compound	space group	case	method	result	observed
LiMg24Ni7O32	P4/mmm	-	r2SCAN	density 4.29 g/cm³; energy above competing phases 3 meV/atom; cohesive energy 5.15 eV/atom	-
Ca2Pt3Sn5	Pnma	neutral missing Ca atom, Ca-rich regime	r2SCAN	formation energy 2.23 eV	-
β-trimagnesium diarsenide	-	-	r2SCAN+rVV10	formation energy -0.76 eV/atom	Mg3As2 (cubic, Ia-3): formation enthalpy -421 kJ/mol
Ca7CuO16V8	C2	-	HSE06	volume 11.3 Å³/atom	-
Au2Sn3	P6_3/mmc	(10-10) slab	RPBE	adsorption energy of H by RPBE 0.37 eV	-
AsHfTe	Immm	-	r2SCAN+rVV10	shear modulus 69 GPa; Young's modulus 167 GPa	-
Cu3MnTe4	P-43m	-	r2SCAN+rVV10	volume 23.8 Å³/atom	-
AgNbRb2Se4	Fddd	-	an optimally tuned hybrid with spin-orbit coupling	theoretical band gap 3.27 eV	-
ordered In0.0625Ga1.9375O3	P1	-	r2SCANh	formation energy -2.02 eV/atom	-
AlNaTe2	I4/mcm	-	HSE06	volume 29.2 Å³/atom	-
Ti4V3	P2_1/m	-	r2SCAN	density 5.04 g/cm³; cohesive energy 4.68 eV/atom; states at Fermi level 0.87 per eV per atom	-
AsInS3	Cmc2_1	Na interstitial defect	r2SCAN+rVV10, against HSE06's band edges	defect's donor level, below the conduction-band bottom 0.20 eV; defect's acceptor level, above the valence-band top 1.30 eV; defect's deepest level, from the nearer band edge 0.20 eV	-
La2FeCrO6	P21/c	-	r2SCAN+U	net magnetic moment 0.20 μB/atom	-
rock-salt LuTe	Fm-3m	-	r2SCAN+rVV10	bulk modulus 75 GPa	-
AlAuZr	Pnma	-	r2SCAN	bulk modulus 141 GPa	-
S16W7Y	R3m	-	HSE06+D3	theoretical band gap 0.00 eV	-